crystal  symmetry  system  method  remark  result
amorphous Ta2O5 with 4.7×10¹⁴ OH/cm²  -  reaction C2H5O* → C2H4 + O* + H* at a full inhibitor layer of ethanol (bound by EtOH + OH* → C2H5O* + H2O; 4.7 per nm²), 1.27 nm² surface unit cell  transition-state theory on rev-vdW-DF2//r2SCAN+rVV10  r2SCAN+rVV10 missed its lab check on layers' densities and losses; one patch of a glass that a learned potential made; the loss may only thin the layer; the slab has a lower form  log₁₀ of the net reaction rate per surface site (s⁻¹) at 150 °C, side reactions ignored -8.9; log₁₀ of the net reaction rate per surface site (s⁻¹) at 250 °C, side reactions ignored -4.8; log₁₀ of the net reaction rate per surface site (s⁻¹) at 350 °C, side reactions ignored -2.0; log₁₀ of the net reaction rate per surface site (s⁻¹) at 450 °C, side reactions ignored 0.1
Σ89 (13 3 0)[001] symmetric tilt grain boundary in bcc W  -  -  DFT (PBEsol)  not checked against measurements  W_sep 5.85 J/m^2
4H-SiC  No. 186  pair made of a silicon monovacancy and a phosphorus substitutional on carbon, hexagonal Si site plus cubic (k) C site, M(q = 0) = 1 μ_B, M(q = -1) = 0 μ_B  HISS  the same atoms are lower as another defect; the spin is unsure; it has rearranged away from the named sites; one charge would lose its carrier to a band; such values missed their lab check  E_rel (q = 0, from the q = -1 geometry) 2.17 eV
gas-phase reaction In(OiPr)3 → In(OH)(OiPr)2 + propene  -  -  ωB97M(2)//PBE0-D3(BJ)  not checked against measurements  enthalpy of reaction at 298 K 65.7 kJ/mol
CoSi2  No. 225  free-standing 2.45 nm thick (111) film, atomic layers: 24, termination: Si on Co (both surfaces), as-cut outer layer spacing: 0.77 Å  r2SCAN meta-GGA  -  geometry-optimised interlayer separation (layers 1 and 2 from the top) 0.652 Å; geometry-optimised interlayer separation (layers 2 and 3 from the top) 0.776 Å; geometry-optimised interlayer separation (layers 3 and 4 from the top) 1.514 Å
AlMe2Cl adsorbed on fluorinated rutile TiO2(110), with 5.2 terminal F and 5.2 bridging F per nm²  -  undissociated, 0.87 molecules/nm²  rev-vdW-DF2//r2SCAN+rVV10  not checked against measurements; the gap nearly closes, so it's sensitive to the cell and method; depends on the slab's thickness; counts from the monomer, though the vapour can be largely dimers; the surface is metastable, as it has a lower form; at best metastable, as a reacted form is lower in r2SCAN+rVV10  adsorption energy E_ads (negative = exothermic) -1.05 eV
In-Ga-Zn oxide (amorphous, 2:1:1 metal atomic ratio)  -  In atom (with a share of the trapped electrons; neighbours O at 2.10, 2.14 and 2.26 Å; nearest metal Zn at 2.76 Å; 4.51 Å from the defect) at an O vacancy holding one H (charge -1; as H on metal; the missing O was bonded to 2 Ga and 1 Zn; nearest metals Ga at 1.7 Å, Ga at 1.9 Å, Zn at 2.4 Å, Ga at 2.6 Å and Ga at 3.7 Å)  LAK ΔSCF on r2SCAN geometries  not checked against measurements; a learned potential made the glass; the structure isn't a minimum in HSE06; metals trap two of the electrons, and in HSE06 such forms are almost never as stable as charge +1; without the cell's charged background, about 0.2 eV higher per unit of positive charge  In 3d BE shift vs. mean In BE of the defect-free film -0.12 eV
beta-Ga2O3  C2/m  N on O's site next to N on O's site, in its lowest form at each charge  HSE06 hybrid DFT  not checked against measurements  lowest eigenvalue of the elastic dipole tensor in charge state +2, with the Fermi level at the VBM (positive for lattice expansion) -1.7 eV; P2 (principal elastic dipole components ordered P1 ≤ P2 ≤ P3, positive = expansive), q = +2, EF = E_VBM 10.3 eV; highest principal component of the elastic dipole tensor, P_max (charge state +2, Fermi level at the valence band maximum, positive for expansion of the host) 15.6 eV
aqueous cleavage of the Si-H bond of Si(SiH3)(CH3)(OH)-H (a cluster model of silicon with carbon) by HF  -  extra explicit waters: 3, etchant: 1 M, mechanism: associative  DLPNO-CCSD(T)/CBS//B3LYP-D4 plus ωB97M-V/SMD solvation  this method missed its lab check  Gibbs free energy of the reactant complex relative to the separated reactants at 25 °C 24.6 kJ/mol; Gibbs free energy of the intermediate (adduct) relative to the separated reactants at 25 °C 83.8 kJ/mol; relative Gibbs energy of TS2 (Si-H cleavage and H transfer, 25 °C, separated reactants = 0) 79.4 kJ/mol; free energy of the product complex with respect to the isolated reactants at 25 °C -82.0 kJ/mol
rock-salt MgO  -  antimony substitutional on magnesium, net charge +1 per defect, number density 1 x 10^20/cm^3, scattering by free charge carriers excluded  PBEsol (partly with r2SCAN force constants) + T-matrix and Boltzmann transport  the same calculation in r2SCAN missed its lab check on dopants that give free carriers; the defect's scattering is probably a little low  kL (T = 200 K) 49.5 W/mK; kL (T = 400 K) 28.3 W/mK; kL (T = 600 K) 19.3 W/mK
the reaction Ti(N(CH3)2)4(g) + 2 SiH2I2(g) → TiSi2(s) + 4 CH3NCH2(g) + 2 H2(g) + 4 HI(g)  -  -  optB88-vdW//rev-vdW-DF2  this method missed its lab check, putting depositions too far uphill  electronic energy of reaction 7.78 eV; ΔG at 200 °C with each gas at 1 bar 2.49 eV; ΔG at 300 °C with each gas at 1 bar 1.57 eV; ΔG at 400 °C with each gas at 1 bar 0.63 eV
2H-WS2 (P63/mmc) with Nb on 3.12% of the W sites (5.7×10²⁰ cm⁻³)  -  bulk layered crystal, periodic array of neutral dopants, at the undoped r2SCAN+rVV10 lattice  r2SCAN on r2SCAN+rVV10 geometries  not checked against measurements  SOC-induced change in E_VBM − EF (undoped host, rigid-band approximation, same hole concentration) -0.001 eV